near-interfacial indium vacancy in the Al2O3/In0.5Ga0.5As(110) system (interface 2 (lower In0.5Ga0.5As (110) vs Al2O3), 2.6 Å into In0.5Ga0.5As, site with 4 As bonds) was studied in TASK (remark: one site in one model; the defect moves or rebonds away from this site; includes a wider rearrangement of the stack; the same calculation in HSE06 missed its lab check), where its U_eff (q = +1) equals 1.30 eV.

Within DFT (r2SCAN), Ga_Hf near the a-HfO2/a-InGaZnO4 interface (interface 2, depth 5.9 Å into a-HfO2, 7 oxygen neighbors) (remark: one site in one model; involves a charge at which the stack's own anions bond to each other; the same calculation in HSE06 missed its lab check) is found to have a U_eff (q = 0) of -0.56 eV.

an N vacancy close to the SiO2/GaN interface for the two polar orientations of GaN (d = 0.7 Å from interface 2 into GaN, (000-1) N-face of GaN abutting SiO2, NN: 3 Ga + 1 Si) was studied in hybrid DFT (HSE06) (remark: one site in one model; the defect moves or rebonds away from this site; includes a wider rearrangement of the stack; this method missed its lab check), where its U_eff (q = +2) equals -1.93 eV.

hydrogen interstitial near the interface of nitrided SiO2 on polar 4H-SiC surfaces (4.7 Å into the 4H-SiC from interface 2, the C face, (000-1), of 4H-SiC against nitrided SiO2, bonded to 1 C at charge +1, bonded to 4 Si at charge -1) was studied in DFT (r2SCAN) (remark: one site in one model; its depth differs with its charge; the same calculation in HSE06 missed its lab check), where its U_eff (q = 0) equals -0.98 eV.

a Ga vacancy near the interface between HfO2 and GaN(0001) (3.5-Å depth in GaN relative to interface 1, (0001) (Ga-polar) GaN face adjoining HfO2, bonded to 4 N atoms) was studied in TASK (remark: one site in one model; the defect moves or rebonds away from this site; includes a wider rearrangement of the stack; the same calculation in HSE06 missed its lab check), where its U_eff (q = +2) equals 0.86 eV.